formula	symmetry	system	theory	remark	result
OH-terminated amorphous HfO2 (6.7 OH nm⁻²)	-	surface O atom (bonded to H and 3 Hf; 2.5 Å below the adsorbate-free surface's top heavy atom) beside reacted HCOOH (split into CHO2 (on Hf) and H (on O)), θ = 0.84 nm⁻²	HSE06 ΔSCF on r2SCAN+rVV10 geometries	its lab check passed, but had no case like this; one small patch, and a learned potential made the glass; other products may be lower	O 1s binding energy (referenced to the vacuum level of the adsorbate-free surface, calibrated to one measured line) 536.79 eV; O 1s core-level shift with respect to the substrate line 2.44 eV
bond scission of adsorbed CH2OH that gives CHOH* and H* on nickel (111)	-	-	harmonic transition-state theory on optB88-vdW//rev-vdW-DF2	the same calculation in rev-vdW-DF2 missed its lab check on barriers	log10 of the forward rate constant in s⁻¹ at 200 °C 9.5; log10 of the forward rate constant in s⁻¹ at 300 °C 10.2; log10 of the forward rate constant in s⁻¹ at 400 °C 10.7; log10 k_b (s⁻¹ per site, unit coverages) at 300 °C 7.0
α-quartz silicon dioxide	P3221, trigonal	defect pair of Ge at the Si position and C at the O position, charge -1, spin 1/2, about C1 symmetry, nucleus: O with 2 Si at 1.61 to 1.62 Å, 3.53 Å from the atom with the most spin	PBEsol on HSE06 geometries	-	¹⁷O isotropic hyperfine coupling constant -3.30 MHz; axial component of the ¹⁷O hyperfine tensor, (A∥ − A_iso)/2 -0.69 MHz; quadrupolar coupling constant χ of oxygen-17 -5.32 MHz; spin density integrated over the atom's Voronoi cell 0.010 electrons
amorphous In-Ga-Zn oxide (In:Ga:Zn = 4:2:3)	-	Ga atom (bonded to 5 O; 3.95 Å from the defect) at an O vacancy (charge +2; the missing O was bonded to 2 In, 1 Ga and 1 Zn; nearest metals Zn at 1.8 Å, Ga at 2.5 Å, In at 2.6 Å, In at 2.7 Å and Zn at 3.5 Å)	LAK on r2SCAN geometries	such values missed their lab check; a learned potential made the glass; the structure isn't a minimum in HSE06	nuclear quadrupole coupling constant C_Q of ⁷¹Ga 17.4 MHz
N(CH3)3 adsorbed on the W (110) facet	-	-	rev-vdW-DF2	-	nearest surface W distance from adsorbate N 2.42 angstrom; C-N bond length of the adsorbed species 1.49 angstrom
bare Ru(0001) slab	-	reaction [C2H3O2]* + HfI4 → I* + [C2H3O2]HfI3* at a full inhibitor layer of acetic acid (bound by AcOH → C2H3O2* + ½ H2; 7.6 per nm²), 1.57 nm² supercell	r2SCAN+rVV10	not checked against measurements; a chelated product may be lower; a product has no bond to the surface, and might desorb	reaction energy from the separated reactants to the adsorbed products -1.41 eV
isolated neutral Br–Lu atom pair	-	lowest state found, positive when the dipole vector (− to +) points toward Lu	scalar-relativistic r2SCAN	-	dipole moment function μ(R) at R = 1.4 Å 0.48 D; dipole moment function μ(R) at R = 1.5 Å 0.89 D; dipole moment function μ(R) at R = 1.6 Å 1.03 D; dipole moment function μ(R) at R = 1.8 Å 0.91 D; dipole moment function μ(R) at R = 2 Å 0.88 D; dipole moment function μ(R) at R = 2.2 Å 1.22 D
low-density a-InGaZnO4 model with ρ = 5.53 g·cm⁻³	-	O atom (bonded to 2 In, 1 Ga and 1 Zn; 3.73 Å from the defect) (the higher in coupling of 2 such) at interstitial H (charge +1; as a hydroxyl; nearest metals Zn at 2.3 Å, Zn at 2.4 Å, In at 2.5 Å, Ga at 2.7 Å and Ga at 3.4 Å)	r²SCAN	such values missed their lab check; a learned potential made the glass	NQCC C_Q for ¹⁷O 3.82 MHz; asymmetry parameter of the nuclear quadrupole interaction 0.46
the gas-phase dissociative electron attachment e⁻ + GeOI2 → GeI2⁻ + O	-	-	r2SCAN-D4//ωB97X-D3(BJ)	not checked against measurements	thermochemical onset at 0 K 1.74 eV
4H-silicon carbide	P63mc, hexagonal	Co at the Si position, hexagonal Si site, spin moment 3 μB in charge state 0 and 4 μB in charge state -1, metastable in charge state 0	HISS	the spin is unsure; such barriers missed their lab check, and real ones can be far lower	hole capture barrier from Marcus theory (initial charge state -1) 0.37 eV
gas-phase reaction BiI3 + H2O → BiI2(OH) + HI	-	-	PBE0-D3(BJ)//ωB97M-V	not checked against measurements; the saddle lies below the separated products; the barrier from the reactants' complex may be much higher	H_TS − ΣH(separated reactants) at 298 K, one step 75.4 kJ mol⁻¹
amorphous AlN	-	reaction Al-N + HF → Al-F + H-N of one molecule with one Al-N bond, at one 2.04 Å bond picked for a low transition state, with the attacked Al bonded to 4 N, and the leaving N to 4 Al at angles of 87°, 114° and 116° to the bond	rev-vdW-DF2 on r2SCAN+rVV10 geometries	the same calculation in r2SCAN+rVV10 missed its lab check on reaction energies; a learned potential made the glass; the search is unsure in glasses with a metal; the molecule falls apart with no barrier	energy of the product minus that of the free molecule plus the empty glass -1.47 eV
scandium and tantalum co-doped HfO2, antipolar orthorhombic phase (Pbca), at 3.12% and 3.12% of cation sites, respectively	-	stress-free, Hf30ScTaO64 SQS supercell, one configuration	LDA	not checked against measurements	energy above the polar orthorhombic phase (Pca2_1) -18.6 meV per formula unit
beta-Si3N4 (0001) with 6.0 OH and 6.0 NH groups per nm²	-	reaction O-[C3H9Si]* + Hf(NMe2)4 → O-Hf(NMe2)3* + [C3H9Si]NMe2 (Hf(NMe2)4 = tetrakis(dimethylamido)hafnium) at a full inhibitor layer of (dimethylamino)trimethylsilane (bound by SiMe3(NMe2) + H* → SiC3H9* + C2H7N; 2.0 per nm²), less one molecule per cell,, 1.50 nm² supercell	r2SCAN+rVV10	an unconfirmed saddle; the slab has a lower form	reacting Si-N distance at the transition state 1.91 angstrom; reacting Hf-O distance at the transition state 4.05 angstrom; reacting Si-O distance at the transition state 2.15 angstrom; reacting Hf-N distance at the transition state 2.22 angstrom
H-covered Si(110)	-	reaction SiH2(g) + H* → SiH3* (insertion in a surface bond) at a surface Si atom, 1.25 nm² surface cell	rev-vdW-DF2//r2SCAN+rVV10	not checked against measurements; a structure isn't fully relaxed	E_ads before reaction (negative = bound) -1.08 eV; reaction energy ΔE, separated reactants → product -2.65 eV
isolated neutral C–Re atom pair	-	lowest state found, positive when the dipole vector (− to +) points toward Re	scalar-relativistic r2SCAN	-	dipole moment function μ(R) at R = 0.2 Å -0.97 D; dipole moment function μ(R) at R = 0.25 Å -1.28 D; dipole moment function μ(R) at R = 0.3 Å -1.71 D; dipole moment function μ(R) at R = 0.35 Å -1.99 D; dipole moment function μ(R) at R = 0.4 Å -1.88 D; dipole moment function μ(R) at R = 0.45 Å -1.68 D